{"compound": "Ag9Ga2Sn", "space_group": "P4/mmm", "system": "neutral Ag vacancy (site 4 of 4), 24-atom cell, from the pure elements", "method": "DFT (LDA)", "remark": "doubtful: it includes the strain energy of another functional's geometry", "formation energy [eV]": 0.94}
{"compound": "TiNbGaC (titanium niobium gallium carbide)", "space_group": "P6_3mc", "system": "neutral interstitial gallium (Ga_i), 32-atom cell, from the pure elements", "method": "hybrid DFT (HSE06)", "remark": "doubtful: it includes the strain energy of another functional's geometry", "formation energy [eV]": 1.68}
{"compound": "Si4C3Ge", "space_group": "Pm", "system": "neutral germanium vacancy (V_Ge) (site 2 of 2), 32-atom cell, from the pure elements", "method": "PET-OMat-S (machine-learned potential)", "formation energy [eV]": 0.15}
{"compound": "K2CdSnS4 (potassium cadmium tin sulfide)", "space_group": "C2", "system": "neutral sulfur vacancy (V_S) (site 1 of 2), 32-atom cell, from the pure elements", "method": "BEEF-vdW", "remark": "doubtful: it includes the strain energy of another functional's geometry", "formation energy [eV]": 1.56}
{"compound": "ZrNbTe4 (zirconium niobium telluride)", "space_group": "P-3m1", "system": "neutral tellurium-on-niobium antisite defect (Te_Nb), 24-atom cell, from the pure elements", "method": "DFT (r2SCAN)", "remark": "doubtful: it includes the strain energy of another functional's geometry", "formation energy [eV]": 3.11}
{"compound": "Ba2CuTeO6", "space_group": "I4/mmm", "system": "neutral oxygen vacancy (V_O) (5-fold site), 30-atom cell, from the pure elements", "method": "hybrid DFT (HSE06)", "remark": "doubtful: it includes the strain energy of another functional's geometry", "formation energy [eV]": 2.88}
{"compound": "SnGe4Si", "space_group": "Pm", "system": "neutral silicon-on-germanium antisite defect (Si_Ge) (site 2 of 8), 24-atom cell, from the pure elements", "method": "PET-OMat-S (machine-learned potential)", "formation energy [eV]": 0.08}
{"compound": "Sc2Fe3Ir", "space_group": "R-3m", "system": "neutral Sc-on-Ir antisite, 24-atom cell, from the pure elements", "method": "hybrid DFT (HSE06)", "remark": "doubtful: it includes the strain energy of another functional's geometry", "formation energy [eV]": 4.52}
{"compound": "VMn2Zn intermetallic", "space_group": "P4/mmm", "system": "neutral zinc-on-vanadium antisite defect (Zn_V), 32-atom cell, from the pure elements", "method": "DFT-PBEsol", "remark": "doubtful", "formation energy [eV]": 0.85}
{"compound": "Mg3Al2Se6 (magnesium aluminum selenide)", "space_group": "R3", "system": "neutral selenium vacancy (V_Se) (site 1 of 4), 33-atom cell, from the pure elements", "method": "DFT-PBEsol", "formation energy [eV]": 3.46}
{"compound": "Fe3Co4Ni5", "space_group": "P-4m2", "system": "neutral Co-on-Ni antisite (site 3 of 3), 48-atom cell, from the pure elements", "method": "DFT (r2SCAN)", "remark": "doubtful: it includes the strain energy of another functional's geometry", "formation energy [eV]": 0.17}
{"compound": "GaB2P3", "space_group": "Cm", "system": "neutral B vacancy (site 4 of 4), 24-atom cell, from the pure elements", "method": "SOGGA", "remark": "doubtful: the cell, or its vacuum, may be too small for this result", "formation energy [eV]": 2.05}
{"compound": "PbBi3Fe3TiO12", "space_group": "P1", "system": "neutral oxygen vacancy (V_O) (site 6 of 12), 40-atom cell, from the pure elements", "method": "hybrid DFT (HSE06)", "remark": "not the ground state; doubtful: it includes the strain energy of another functional's geometry", "formation energy [eV]": 3.29}
{"compound": "ordered Ge0.75Si0.25", "space_group": "C2", "system": "neutral silicon-on-germanium antisite defect (Si_Ge) (site 5 of 5), 24-atom cell, Ge-rich", "method": "DFT (r2SCAN)", "formation energy [eV]": -0.69}
{"compound": "Zr2Pd2Cu2GaAl", "space_group": "P-4m2", "system": "neutral Al-on-Ga antisite, 32-atom cell, from the pure elements", "method": "DFT-PBEsol", "formation energy [eV]": -0.25}
{"compound": "Y3MnAl3Ge2", "space_group": "P-62m", "system": "neutral Al vacancy, 27-atom cell, from the pure elements", "method": "DFT-PBEsol", "remark": "not the ground state", "formation energy [eV]": 2.32}